PBEsol on r²SCAN geometries predicts that substitutional Nb on the Ni site in amorphous Ni$_{50}$Ta$_{50}$ (mean of the per-site values) (remark: not checked against measurements; a learned potential made the glass; only 2 sites gave a value; sites were chosen for an easy hop of the host's atom) has a binding energy to a neighbouring Ni vacancy (positive if they attract) of 0.30 eV. PBEsol on r²SCAN geometries predicts that Ga on Ni's site in amorphous Ni55W45 (mean over sites) (remark: not checked against measurements; a learned potential made the glass; only 2 sites gave a value; sites were chosen for an easy hop of the host's atom) has a binding energy to a neighbouring Ni vacancy (positive if they attract) of -0.01 eV. DFT-r2SCAN predicts that substitutional Ti on the Ni site in amorphous Ni$_{50}$Ta$_{50}$ (mean of the per-site values) (remark: not checked against measurements; a learned potential made the glass; only 2 sites gave a value; sites were chosen for an easy hop of the host's atom) has a binding energy to a neighbouring Ni vacancy (positive if they attract) of 0.06 eV.